DFT results

Calculations on cleavage through a sheet of Cr on Mo sites in the (100) plane of Mo [Im-3m] (2.52 Cr per nm² or 1 per 4 primitive cells of the plane, neutral cell, cut between atomic planes 1.58 Å apart) with r2SCAN (remark: this method missed its lab check; r2SCAN probably overstates the clean faces' magnetism) yield a change in relaxed cleavage energy per chromium atom (energy of segregation from the crystal to the cleaved surface, negative means embrittlement) of -0.98 eV and a relative change in relaxed work of separation with respect to the pure crystal of -5.8 %.